First-principles data

crystal & space group & method & transverse sound velocity v$_t$ of the polycrystalline aggregate [km/s] & Debye temperature from elastic constants [K] \\
\hline
Mo6AlGe & Pm-3 & r2SCAN meta-GGA & 3.770 & 505.4 \\
GaAl$_3$N$_4$ & Pm & GGA-PBEsol & 5.382 & 808.1 \\
Hf3Al5B & R32 & GGA-PBEsol & 2.872 & 377.5 \\
BaSr3Pt2I2 & Pm & PET-MAD-S 1.6 (machine-learned potential) & 1.497 & 154.4 \\
Rb$_2$NaAgTiS$_4$ & C222 & GGA-PBEsol & 1.754 & 193.0 \\
Li$_2$HfZn$_2$In & I4/mmm & PET-OMAD-S (machine-learned potential) & 2.107 & 274.5 \\
Ga$_5$P$_4$As & I-4 & GGA-PBEsol & 3.400 & 409.6 \\
Cd$_3$MgSeTe$_3$ & Pmm2 & GGA-PBEsol & 1.606 & 168.8 \\
Mg$_2$Zn$_2$STe$_2$Se & Pm & GGA-PBEsol & 2.067 & 232.0 \\
Ba2Ag5BiSe3S3 & Cm & PET-MAD-S 1.6+D3(BJ) (machine-learned potential) & 1.754 & 201.7 \\
Sr5CaSn2O2 & I4/mmm & vdW-DF2 & 2.791 & 301.5 \\
Pb2SrS3 & Immm & SOGGA11 & 2.127 & 235.5 \\